Calculated properties

crystal & symmetry & functional & remark & ΔH_mix relative to Mg2NiO4 (Cmmm) and Mg2NiS4 (Cmmm) [meV per atom] \\
\hline
Mg2NiS2O2 & Cmmm & r2SCAN & doubtful: the cell and its end members may not have kept one structure & 170.9 \\